Computed values

GaS, sheet, two layers, parallel, S over S by HSE06@PBE => theoretical E_g (direct) 3.220 eV
Zn₂HgCdTe₄ (#156), (1+1) SL by DFT (PBE) => CBM effective mass 0.05 m_0
TaZrCP (#123) by MACE-MPA-0 (machine-learned potential) => bulk elastic modulus 177 GPa
hafnium disulphide, 2D sheet, 2L, parallel orientation, S eclipsing S by HSE06@PBE => theoretical E_g (direct) 2.945 eV
Sn₂Ge₂SSe₂Te (#6), (4+4) SL by DFT-LDA => volume per atom 24.1 Å³ per atom
MoSSe (#187) by PBE+D3(BJ) => volume per atom 18.4 Å³ per atom
indium(II) telluride, 2D sheet by PBE+D3(BJ) => heat of formation -0.19 eV atom⁻¹
TiTaSi4 (F222) by DFT (PBE) => mean density of states in a window of roughly ±0.4 eV centred on E_F 0.287 states/eV per atom
Al₂LaBaSi₂ (#183), (1+1) SL by DFT (PBEsol) => mean density of states in a window of roughly ±0.4 eV centred on E_F 0.551 states/eV per atom
calcium dichloride, 2D sheet, two monolayers in the same orientation, chlorine above calcium by PBE+D3(BJ) => electron affinity χ 2.53 eV
WNbSe₄ (#187) by PBE+D3(BJ) => volume per atom 20.5 Å³ per atom
CdBr2, sheet, two layers, parallel, Br over a deeper Br by rev-vdW-DF2 => interlayer binding energy E_b of the two sheets 0.190 J m⁻²
TaNbCN (Pmma), 1 + 1 superlattice by LAK => mean density of states in a window of roughly ±0.4 eV centred on E_F 0.393 states/eV per atom
Hg₂Cd₂S₂TeSe (#6), (2+2) SL by DFT (PBE) => mean nearest-neighbour (NN) distance of selenium for a coordination number of 4 2.692 Å, mean nearest-neighbour (NN) distance of tellurium for a coordination number of 4 2.825 Å
PtPdTe₂ (#11) by DFT (PBEsol) => volume per atom 22.2 Å³ per atom
WMoSe2S2 (P-6m2), 2 + 2 superlattice by rev-vdW-DF2 => CBM effective mass 0.49 m_0
FeWSi2 (Amm2) by DFT (PBE) => theoretical band-gap energy 0.00 eV
zirconium(IV) telluride, 2D sheet, bilayer, 180° twist, Te above subsurface Te by PBE+D3(BJ) => cell parameter a 3.879 Å, average nearest-neighbor distance ⟨d_NN⟩ 2.894 Å, separation of the outermost nuclei along the surface normal 10.45 Å, center-to-center interlayer distance 6.775 Å
indium(II) sulfide, 2D sheet, bilayer, one layer rotated by 180°, S at the hollow site by r2SCAN+D3(BJ) => valence band maximum below the vacuum level 6.34 eV
La₂CF (#166) by r2SCAN meta-GGA => mean density of states in a window of roughly ±0.4 eV centred on E_F 0.306 states/eV per atom
WMoCSi (P3m1) by DFT (PBEsol) => volume per atom 12.4 Å³ per atom
ZnMgS₂ (#156) by DFT (PBEsol) => CBM effective mass 0.20 m_0
WMoTa₂CN (#6), (1+1) SL by r2SCAN meta-GGA => heat of formation -0.48 eV atom⁻¹
SiGe (Pbcm), 2 + 2 superlattice by PET-OMat-S (machine-learned potential) => volume per atom 22.0 Å³ per atom